Simulation summary

Crystal & Symmetry & Functional & Remark & RuZn$_{3}$–FeZn$_{3}$ mixing energy (I4/mmm endmembers as reference) [meV/atom] \\
\hline
Zn$_{6}$RuFe & Cmcm & GAM & not the ground state; doubtful: it includes the strain energy of another functional's geometry & -19.98 \\